Calculated properties

formula & case & method & remark & result \\
\hline
a free-standing (010) film of 2 cation layers cut from polar orthorhombic (Pca21) HfO2 & polar axis c, in-plane lattice relaxed, with areas as cut, bare & r²SCAN+rVV10 & not checked against measurements; the film left that phase as it relaxed, and what it became depends on the search & ⟨d$_{bond}$⟩ in cation layer 1 from the surface (both faces averaged) 2.067 angstrom \\
Pca2_1 Hf$_{0.5}$Zr$_{0.5}$O$_2$ (101) slab in vacuum (4 cation layers) & polar axis c, Hf and Zr in alternate planes, bare & r²SCAN+rVV10 & not checked against measurements & average bond length in cation layer 1 from the positive polar surface 2.062 angstrom; average bond length in cation layer 2 from the positive polar surface 2.128 angstrom; average bond length in cation layer 3 from the positive polar surface 2.120 angstrom; average bond length in cation layer 4 from the positive polar surface 2.055 angstrom \\
unsupported (010) nanosheet comprising 6 cationic layers of m-ZrO$_2$ (P21/c) & with 3 H2O taken up on each face per 27 Å² cell & r²SCAN+rVV10 & not checked against measurements & ⟨d$_{bond}$⟩ in cation layer 1 from the surface (both faces averaged) 2.139 angstrom; ⟨d$_{bond}$⟩ in cation layer 2 from the surface (both faces averaged) 2.145 angstrom; ⟨d$_{bond}$⟩ in cation layer 3 from the surface (both faces averaged) 2.144 angstrom \\